Calculated properties

monoclinic BaCaMg4Sb2Bi2 (Cm) by r2SCAN+D3(BJ) → mean high-frequency relative permittivity 9.742, zero-frequency electronic refractive index (directional average) 3.121
B3 beryllium selenide, +1.6% biaxial strain in the (110) plane by GGA-PBEsol → calculated min. direct gap 3.955 eV [measured: unstrained BeSe (zincblende, F-43m): smallest direct gap 5.5 eV (direct gap at zone centre)]
trigonal AlGa2AsSb2 (P3m1) by BEEF-vdW → volume per atom 28.5 Å^3/atom
tetragonal AlCoGe (P4/nmm), -1% biaxial strain in the (110) plane by OFR2 → volume per atom 13.7 Å^3/atom